First-principles data

1. ScIrCo4 in F-43m: LDA density of states within about 0.2 eV of the Fermi level 1.127 states/eV per atom, spin polarisation near the Fermi level -64.43 %, largest spin moment on one atom 1.546 μB
2. CuCd2Ti6 in No. 69: HSE06 density of states within about 0.2 eV of the Fermi level 0.347 states/eV per atom
3. Mo2Hf2CN2 in No. 44, in the unit cell of Hf2Nb2CN2: HISS density of states within about 0.2 eV of the Fermi level 0.325 states/eV per atom
4. Sn4Ni3 in No. 12, strained +3.6% in shear between [010] and [100]: r2SCAN density of states within about 0.2 eV of the Fermi level 0.394 states/eV per atom, energy relative to the unstrained cell 3.801 meV/atom, shear stress 1.876 GPa